First-principles data

Crystal	Case	Method	Mean Fe-C bond length [Å]	Mean Fe-Se bond length [Å]	Mean bridged Fe-Fe distance [Å]	Shortest intermolecular O-H contact [Å]	Shortest intermolecular O-C contact [Å]	Shortest intermolecular Se-H contact [Å]
solid Fe2(C2H4OSe2)(CO)6 (C2H4OSe2 has SMILES [Se-]COC[Se-])	molecular crystal, space group P21, 2 formula units per primitive cell, an ordered model of a disordered crystal	rev-vdW-DF2	1.765	2.383	2.563	2.47	3.16	3.01